Simulation summary

Crystal & Symmetry & Case & Functional & Remark & Hole mass (harmonic mean over directions) [m_e] \\
\hline
NbVLi$_{2}$O$_{6}$ & #146 & keeping the Li$_{2}$TaNbO$_{6}$ lattice & GGA-PBE & - & 2.621 \\
Zn$_{2}$Mg$_{5}$O$_{7}$ & #166 & - & GGA-PBEsol & - & 1.091 \\
cubic perovskite CsCdF3 & Pm-3m & +2.4% uniaxial strain along [001] & GLLB-SC & doubtful & 0.926 \\
Al2GaYN4 & Pm & keeping the InGaAl2N4 lattice & r²SCAN & - & 2.431 \\